Simulation summary

Task: estimate the ωB97M-V/SMD//B3LYP-D4 result for TS2, H<sub>3</sub>O⁺-mediated aqueous hydrolysis of Si-N in the cluster Si(NH<sub>2</sub>)<sub>2</sub>(OH)-NHSiH<sub>3</sub> (silicon nitride model) (1 further explicit water, etchant at 1 mol/L, associative path; at this point: 2 H transfers).
Answer: Wiberg bond order (WBO) of the silicon–nitrogen bond to the leaving group 0.80, IAO atomic charge at the Si centre 1.79 e and IAO partial charge of the leaving nitrogen atom -1.18 e

Task: estimate the rev-vdW-DF2 result for scission of surface-bound Ru(PF<sub>3</sub>)<sub>3</sub> into surface-bound Ru(PF<sub>3</sub>)<sub>2</sub> and PF<sub>3</sub> on the Al/Ru termination of RuAl(110) (remark: this method puts whole depositions too far uphill; a pose with a barely broken bond is lower).
Answer: Δ<sub>r</sub>E for separately adsorbed species -0.62 eV